DFT results

Q: What does AM05 give for tetragonal InAuCu2 (space group P4/mmm, #123)?
A: The volume is 15 Å3/atom.